Computed values

Q: What does r2SCAN ΔSCF on r2SCAN+rVV10 geometries give for a surface F atom (bonded to 2 Hf; level with the adsorbate-free surface's top heavy atom; one of 2 alike) beside intact adsorbed HfCp(NMe2)3 on fluorinated monoclinic HfO2(-111), with 18.3 F per nm² (coverage 0.76 per nm²) (remark: its lab check passed, but had no case like this; the surface is metastable, as it has a lower form; a bond of the surface opens)?
A: The F 1s core ionization energy (relative to the vacuum level of the surface with no adsorbate, calibrated using one experimental peak) is 693.08 eV.